r²SCAN gives monoclinic BaCaGa (C2/m) a worst-axis resistivity scaling figure of merit ρ_0 × λ of 94.7 ×10⁻¹⁶ Ω m².

r²SCAN predicts that Ti4VZn5 (Pmmm) has a worst-axis resistivity scaling figure of merit ρ_0 × λ of 21.3 ×10⁻¹⁶ Ω m².

r2SCAN+rVV10 gives BaY2O2 (I4/mmm) a worst-axis resistivity scaling figure of merit ρ_0 × λ of 681 ×10⁻¹⁶ Ω m².

r²SCAN predicts that Dy3Co11B4 (P6/mmm) has a worst-axis resistivity scaling figure of merit ρ_0 × λ of 22.8 ×10⁻¹⁶ Ω m² and a transport spin polarization of 41 %.